First-principles data

Compound; Case; Method; Remark; Result
amorphous SiO2 surface with 4.1 OH groups per nm²; "band of the bend of OH bonded to Si (mixed with the Si-O stretch of OH bonded to Si; motion of the slab's own bonds; one mode per cell) at the reacting site after the step O-H* + Si(nPr)Cl3 → O-Si(nPr)Cl2* + HCl, lateral cell size 1.5 nm²"; r²SCAN+rVV10; "such values missed their lab check in r2SCAN+rVV10; one small patch, and a learned potential made the glass; the product may have lower forms"; harmonic wavenumber 960 cm⁻¹
InGaZnO4 in the amorphous phase; "O atom (bonded to 3 In and 1 Ga; 2.85 Å from the defect) at interstitial H (charge -1; as a hydroxyl; nearest metals Ga at 2.6 Å, Zn at 2.6 Å, Zn at 2.8 Å, In at 2.9 Å and In at 3.1 Å)"; LAK on r²SCAN geometries; "such values missed their lab check; a learned potential made the glass; metals trap two of the electrons, and in HSE06 such forms are almost never as stable as charge +1"; ¹⁷O quadrupole coupling constant (C_Q) 2.65 MHz